Computed values

the reactant complex of the gas-phase protolysis RuCl4 + HN(CH3)2 → Ru(N(CH3)2)Cl3 + HCl, singlet by ωB97X-D3(BJ) (remark: spin-contaminated) => Ru-Cl distance (bond that the reaction breaks) 2.19 Å, Ru-Cl Mayer bond order (bond that the reaction breaks) 1.05, H-N distance (bond that the reaction breaks) 1.02 Å, H-N Mayer bond order (bond that the reaction breaks) 0.94, Ru-N distance (bond that the reaction forms) 2.19 Å, Ru-N Mayer bond order (bond that the reaction forms) 0.45